r²SCAN+rVV10 run on C26H36N2O12Zn3 [P-1, triclinic] finished: C 2p orbital occupancy per atom = 2.7, VBM-referenced center of mass of the occupied C 2p partial DOS = -4.48 eV, O 2p orbital occupancy per atom = 4.8, VBM-referenced center of mass of the occupied O 2p partial DOS = -3.03 eV
r²SCAN run on pyrochlore Lu2Ir2O7 finished: saturation magnetization = 0.18 T, Fermi-level spin polarization = -93 %
r²SCAN run on NaSrLaF6 [P3, trigonal] finished: ab-plane hole mass = 8.3 m_e, c-axis hole mass mh,c = 5.0 m_e
r²SCAN+U run on NaBaPuCl6 [P-31c, trigonal] finished: magnitude of the Ba quadrupole coupling constant = 2.28 MHz, Ba NQR frequency ν_NQR (highest line) = 1.14 MHz, electric field gradient Vzz at Cl = 3.96 ×10²¹ V/m², chlorine electric field gradient (EFG) asymmetry parameter = 0.74, magnitude of the Cl quadrupole coupling constant = 7.82 MHz, Cl NQR frequency ν_NQR (highest line) = 4.25 MHz
r²SCAN run on YRh6Sb4 [P-6m2, hexagonal] finished: shear modulus μ = 49.5 GPa, E-modulus = 135 GPa, Poisson's ratio = 0.37, ρ = 9.97 g/cc, bulk modulus = 168 GPa, universal anisotropic index = 0.01
r²SCAN run on LaMn2Al2C [P4/mmm, tetragonal] finished: La 5d orbital occupancy per atom = 2.4, normalized first moment of the occupied La 5d projected density of states about EF = -2.29 eV, La 4f orbital occupancy per atom = 0.2, normalized first moment of the occupied La 4f projected density of states about EF = -1.65 eV, Mn 3d orbital occupancy per atom = 5.7, normalized first moment of the occupied Mn 3d projected density of states about EF = -2.61 eV
r²SCAN run on LaFe5P3 [Cmcm, orthorhombic] finished: average atomic basin volume of lanthanum from Bader analysis = 20.5 Å3, average atomic basin volume of iron from Bader analysis = 11.3 Å3, average atomic basin volume of phosphorus from Bader analysis = 17.5 Å3
r²SCAN run on Ba2RhPt3Sn4 [P-4m2] finished: N(EF) including spin-orbit coupling = 0.55 per eV per atom